PET-OMat-S (machine-learned potential) run on S2 Se1 Sn5 Te2 (space group C2/m) finished: formation energy = -0.35 eV per atom
DD-PBE0 run on Al1 Nb1 O4 (space group Cmmm), +3% uniaxial strain parallel to [100] finished: theoretical minimum direct energy gap = 3.158 eV
TM run on Al2 C2 Mo1 Ta3 (space group P3m1) finished: average DOS within approximately ±0.2 eV of the Fermi level = 0.347 states/eV per atom
r2SCAN meta-GGA run on K2 Li1 Na1 Se1 Te1 (space group I212121) (remark: without LO-TO splitting) finished: highest optical phonon frequency at Γ = 290 cm-1
GGA-PBEsol run on CdZnO2 (space group Pmc21) finished: lowest zone-center optical phonon frequency (negative if imaginary) = 53.12 cm-1, direction-averaged lattice contribution to the thermal conductivity at 300 K = 10.30 W m-1 K-1, isotopically pure lattice thermal conductivity κ_pure at 300 K, averaged over x, y and z = 10.78 W m-1 K-1
r2SCAN meta-GGA run on Mn1 Si1 Y1 (space group P4/nmm) finished: average DOS within approximately ±0.2 eV of the Fermi level = 0.459 states/eV per atom, spin polarization ratio near the Fermi energy = -69.48 %, largest local magnetic moment (spin contribution) = 2.593 Bohr magnetons
optPBE-vdW run on Pt1 Rh3 (space group Cmmm) finished: average DOS within approximately ±0.2 eV of the Fermi level = 1.655 states/eV per atom, average electron speed at the Fermi level = 3.777 10⁵ m/s
GGA-PBEsol run on NaCl-type BaSe finished: Poisson's ratio (Voigt–Reuss–Hill average) = 0.262, polycrystalline longitudinal sound velocity = 3.720 km/s, speed of sound (shear waves, polycrystal) = 2.111 km/s, Debye temperature (elastic) = 213.4 K
HSE06 hybrid DFT run on Ge1 O4 Zr1 (space group Cmmm) finished: longest O bond length in the first coordination shell = 2.116 Å
PBEsol+DMFT run on ZrTiNi2Ge4 (space group P4mm) finished: largest screened d-shell local moment in the paramagnetic phase = 0.149 Bohr magnetons, maximum instantaneous local moment of a d shell = 1.625 Bohr magnetons, quasiparticle mass enhancement factor m*/m_b = 1.226
PET-MAD-S 1.6 (machine-learned potential) run on CuTlSSe (space group I212121) finished: formation energy = -0.33 eV per atom
HSE06 hybrid DFT run on Ag1 Cu1 (space group P4/mmm) finished: formation energy = 0.08 eV per atom
r2SCAN+SOC run on V6IrAl (space group Pm-3) finished: mean atomic volume = 13.5 Å3/atom
r2SCAN meta-GGA run on SnGeSi6 (space group Pmm2) finished: theoretical minimum direct energy gap = 0.511 eV
GGA-PBEsol run on Ag2 Al2 O3 S1 (space group Pc) finished: bulk modulus K = 87 GPa
r2SCAN meta-GGA run on Al2 Ca1 Mg1 Pt2 (space group P-3m1) finished: electrical resistivity at 300 K = 13.9 micro-ohm cm